{"formula": "NaInSb₃As", "sg": "Pnma, No. 62", "case": "temperature: 300, bands: hse06, carriers: electrons, doping: 19", "xc": "perturbation theory (r²SCAN)", "optical dielectric constant (AMSET input)": 12.4}
{"formula": "full-Heusler Ru₂TiSi", "xc": "perturbation theory (r²SCAN)", "optical dielectric constant (AMSET input)": 25.7}
{"formula": "Mg₃Cd₅Sb₈", "sg": "P1, No. 1", "case": "temperature: 900, bands: hse06, carriers: holes, doping: 19", "xc": "perturbation theory (r²SCAN)", "optical dielectric constant (AMSET input)": 16.6}
{"formula": "InSbTeSe2", "sg": "R3m", "case": "temperature: 900, bands: hse06, carriers: holes, doping: 19", "xc": "perturbation theory (r²SCAN)", "optical dielectric constant (AMSET input)": 15.3}
{"formula": "Te₅S", "sg": "C2, No. 5", "case": "temperature: 600, bands: hse06, carriers: electrons, doping: 19", "xc": "perturbation theory (r²SCAN)", "optical dielectric constant (AMSET input)": 21.2}
{"formula": "Sr3LaBi3", "sg": "P213", "case": "temperature: 600, bands: hse06, carriers: electrons, doping: 19", "xc": "perturbation theory (r²SCAN)", "optical dielectric constant (AMSET input)": 12.4}
{"formula": "Cd4BeSe5", "sg": "I-4", "xc": "perturbation theory (r²SCAN)", "optical dielectric constant (AMSET input)": 6.4}
{"formula": "CdZnSb₂", "sg": "P2₁/c, No. 14", "xc": "perturbation theory (r²SCAN)", "optical dielectric constant (AMSET input)": 21.7}
{"formula": "Cu₂TiTe₃", "sg": "Pmmn, No. 59", "case": "temperature: 600, bands: hse06, carriers: holes, doping: 19", "xc": "perturbation theory (r²SCAN)", "optical dielectric constant (AMSET input)": 11.7}
{"formula": "Cu₄MgNb₂Te₈", "sg": "I4̄m2, No. 119", "case": "temperature: 600, bands: hse06, carriers: holes, doping: 19", "xc": "perturbation theory (r²SCAN)", "optical dielectric constant (AMSET input)": 7.5}
{"formula": "wurtz-stannite Ag₂CdGeS₄", "case": "temperature: 900, bands: hse06, carriers: holes, doping: 19", "xc": "perturbation theory (r²SCAN)", "optical dielectric constant (AMSET input)": 6.3}
{"formula": "LaOSe", "sg": "Cmce, No. 64", "case": "temperature: 900, bands: hse06, carriers: electrons, doping: 19", "xc": "perturbation theory (r²SCAN)", "optical dielectric constant (AMSET input)": 6.6}
{"formula": "TiFeRhAl", "sg": "F-43m", "case": "temperature: 300, bands: hse06, carriers: electrons, doping: 19", "xc": "perturbation theory (r²SCAN)", "optical dielectric constant (AMSET input)": 35.8}
{"formula": "Li3Zr4Ni4In3Pb", "sg": "R3m", "case": "temperature: 300, bands: hse06, carriers: electrons, doping: 19", "xc": "perturbation theory (r²SCAN)", "optical dielectric constant (AMSET input)": 22.3}
{"formula": "AgScTe₂", "sg": "P6₃mc, No. 186", "case": "temperature: 900, bands: hse06, carriers: holes, doping: 19", "xc": "perturbation theory (r²SCAN)", "optical dielectric constant (AMSET input)": 10.6}
{"formula": "GeSiTe₃", "sg": "R3̄, No. 148", "case": "temperature: 600, bands: hse06, carriers: electrons, doping: 19", "xc": "perturbation theory (r²SCAN)", "optical dielectric constant (AMSET input)": 9.3}
{"formula": "Li₂HfTiRh₂GeSi", "sg": "R3m, No. 160", "case": "temperature: 900, bands: hse06, carriers: holes, doping: 19", "xc": "perturbation theory (r²SCAN)", "optical dielectric constant (AMSET input)": 17.0}
{"formula": "Sr₃BiN", "sg": "P6₃/mmc, No. 194", "case": "temperature: 600, bands: hse06, carriers: holes, doping: 19", "xc": "perturbation theory (r²SCAN)", "optical dielectric constant (AMSET input)": 9.1}
{"formula": "LaAsSe", "sg": "Pnma, No. 62", "case": "temperature: 600, bands: hse06, carriers: holes, doping: 19", "xc": "perturbation theory (r²SCAN)", "optical dielectric constant (AMSET input)": 11.2}
{"formula": "GeAsTe₃", "sg": "R3̄, No. 148", "case": "temperature: 600, bands: hse06, carriers: holes, doping: 19", "xc": "perturbation theory (r²SCAN)", "optical dielectric constant (AMSET input)": 20.2}
{"formula": "CuScTe₂", "sg": "P3m1, No. 156", "case": "temperature: 900, bands: hse06, carriers: electrons, doping: 19", "xc": "perturbation theory (r²SCAN)", "optical dielectric constant (AMSET input)": 13.6}
{"formula": "SnGeTe2", "sg": "R3m", "case": "temperature: 900, bands: hse06, carriers: holes, doping: 19", "xc": "perturbation theory (r²SCAN)", "optical dielectric constant (AMSET input)": 32.2}
{"formula": "α-germanium telluride", "xc": "perturbation theory (r²SCAN)", "optical dielectric constant (AMSET input)": 36.9}
{"formula": "vanadium pentoxide (V₂O₅)", "sg": "C2/m, No. 12", "xc": "perturbation theory (r²SCAN)", "optical dielectric constant (AMSET input)": 5.3}